Computed values

compound & symmetry & system & method & result \\
\hline
trigonal In3GaPAs3 (11-20) surface & P3m1, trigonal & 4.2-Å-thick slab & DFT-PBEsol & ionization potential (IP) 5.44 eV \\
trigonal zirconium diboride & P-3m1, trigonal & Sc_Zr, 1-in-18 replacement & SOGGA & energy of substitution 0.29 eV \\